First-principles data

Co_{Si} in 4H-SiC (at the h site of Si, total magnetic moment 4 μ_B for q = -1 and 3 μ_B for q = -2) was studied in DFT (r2SCAN) (remark: the spin is unsure; such values missed their lab check), where its Franck–Condon relaxation energy in charge state -1 after a vertical transition from charge state -2 equals 0.22 eV, its S (q = -1, from the q = -2 geometry) equals 2.5, its effective vibrational energy ħΩ of the charge -1 state along the -1/-2 configuration coordinate equals 74 meV, its Franck–Condon relaxation energy in charge state -2 after a vertical transition from charge state -1 equals 0.22 eV, its S (q = -2, from the q = -1 geometry) equals 2.5 and its effective vibrational energy ħΩ of the charge -2 state along the -1/-2 configuration coordinate equals 75 meV. The Va_{N}-Va_{Si} associate in beta-Si₃N₄ (N site with 3 Si ligands, mean bond length 1.73 Å, net spin moment 1 μB when the charge is 0 and 0 μB when it is -1, metastable geometry at charge -1) was studied in DD-r2SCAN (remark: such values missed their lab check), where its Franck–Condon relaxation energy in charge state 0 after a vertical transition from charge state -1 equals 0.88 eV, its S (q = 0, from the q = -1 geometry) equals 13, its effective vibrational energy ħΩ of the charge 0 state along the 0/-1 configuration coordinate equals 57 meV, its Franck–Condon relaxation energy in charge state -1 after a vertical transition from charge state 0 equals 1.00 eV, its S (q = -1, from the q = 0 geometry) equals 15 and its effective vibrational energy ħΩ of the charge -1 state along the 0/-1 configuration coordinate equals 61 meV. Within DFT (r2SCAN), the Hf_{In}-Va_{O} associate in Ga1 In1 O4 Zn1 (P2/m) (ordered cations, In site: 6 O, ⟨d⟩ = 2.19 Å, O site: 1 Ga + 3 In, ⟨d⟩ = 2.15 Å, M = 1 μB (q = +2) and 0 μB (q = +1), metastable state for q = +1) (remark: one charge is never the lowest (negative U); the pair isn't bound at some charges; such values missed their lab check) is found to have a Franck–Condon relaxation energy in charge state +2 after a vertical transition from charge state +1 of 0.94 eV, a S (q = +2, from the q = +1 geometry) of 47, an effective vibrational energy ħΩ of the charge +2 state along the +2/+1 configuration coordinate of 16 meV, an effective vibrational energy ħΩ of the charge +1 state along the +2/+1 configuration coordinate of 17 meV and a photoluminescence linewidth at 0 K for recombination of a valence-band hole with the defect in charge state +1 of 0.43 eV. The Hᵢ-Nᵢ associate in m-HfO₂ (N↑ − N↓ equivalent to 1 μB at q = +1 and 0 μB at q = 0, higher-lying local minimum at q = 0) was studied in DFT (r2SCAN) (remark: one charge is never the lowest (negative U); such values missed their lab check), where its Franck–Condon relaxation energy in charge state +1 after a vertical transition from charge state 0 equals 1.23 eV, its S (q = +1, from the q = 0 geometry) equals 32, its effective vibrational energy ħΩ of the charge +1 state along the +1/0 configuration coordinate equals 33 meV, its Franck–Condon relaxation energy in charge state 0 after a vertical transition from charge state +1 equals 1.41 eV, its S (q = 0, from the q = +1 geometry) equals 36 and its effective vibrational energy ħΩ of the charge 0 state along the +1/0 configuration coordinate equals 35 meV.